Formula & Space group & System & Functional & Band gap of the bands used, in HSE06 with spin-orbit coupling [eV] \\
\hline
ordered Mg0.5Cd0.5Sb2 & F222 & temperature: 600, bands: hse06, carriers: holes, doping: 19 & r²SCAN's bands fitted to HSE06's (with spin-orbit coupling) & 0.94 \\